DFT results

With DFT (r2SCAN), we obtain for an In atom (bonded to 6 O; 3.53 Å from the defect) at an O vacancy (charge 0; the missing O was bonded to 4 In; nearest metals In at 2.0 Å, In at 2.2 Å, In at 2.5 Å, In at 2.5 Å and In at 3.4 Å) in amorphous In2O3 (remark: not checked against measurements; a learned potential made the glass; it may ionize in a larger cell; with the core hole its sign may differ) a ΔEB(In 1s, initial state) with respect to the pristine-film In average of -0.01 eV and an initial-state In 1s core-level binding energy shift relative to the same atom in the defect-free structure of -0.04 eV. With DFT (r2SCAN), we obtain for an In atom (bonded to 5 O; to 6 O without the defect; 2.33 Å from the defect) at an O vacancy (charge +2; the missing O was bonded to 3 In and 1 Zn; nearest metals In at 2.3 Å, In at 2.3 Å, Zn at 2.5 Å, In at 2.5 Å and Ga at 3.4 Å) in In-Ga-Zn oxide (amorphous, 3:2:1 metal atomic ratio) (remark: not checked against measurements; a learned potential made the glass; includes a lasting rearrangement of the glass; without the cell's charged background, about 0.2 eV higher per unit of positive charge; with the core hole its sign may differ) a ΔEB(In 1s, initial state) with respect to the pristine-film In average of 0.28 eV and an initial-state In 1s core-level binding energy shift relative to the same atom in the defect-free structure of 0.18 eV.